{"formula": "Sb2Te3", "case": "primary knock-on tellurium atom, tetradymite-type (R-3m), 3-fold Sb coordination of the PKA, 140 atoms, 0 K, r2SCAN+rVV10 lattice constants, PKA launched ~3° from the bond vector to one neighbour, 3° from the nearest PKA→neighbour bond vector, polar angle 53° from c, passing 0.2 Å from the Sb atom 3.0 Å along its path, one run with E_PKA = 35.7 eV", "xc": "r²SCAN molecular dynamics", "distance of the struck atom from its site (at 882.19 fs) [Å]": 0.97, "distance of the struck atom from its site (at 1324.69 fs) [Å]": 1.07}
{"formula": "BN", "case": "primary knock-on boron atom, hexagonal BN structure, atom with 3 N neighbours, 192 atoms at 0 K, lattice from r2SCAN+rVV10, recoil direction [-0.54 -0.46 1 0.4] (43° from a bond), passing 0.8 Å from the B atom 5.0 Å along the path, one run with a 32.6 eV recoil", "xc": "r²SCAN molecular dynamics", "distance of the struck atom from its site (at 23.41 fs) [Å]": 3.54, "distance of the struck atom from its site (at 34.01 fs) [Å]": 3.78, "distance of the struck atom from its site (at 50.78 fs) [Å]": 4.16, "distance of the struck atom from its site (at 75.96 fs) [Å]": 4.57, "distance of the struck atom from its site (at 113.91 fs) [Å]": 4.57, "distance of the struck atom from its site (at 172 fs) [Å]": 4.44}